DFT results

SiMe2(NMe2)2 adsorbed on hydroxylated anatase TiO2(001), with 4.7 terminal OH per nm², coverage 0.78 per nm², reacted: SiC6H19N2 (with H from the surface, unbound)
functional: HSE06-D3//r2SCAN+rVV10
remark: not checked against measurements; the real surface's reconstruction is left out; other products may be lower
reactive adsorption energy from the gas (negative if exothermic): -1.48 eV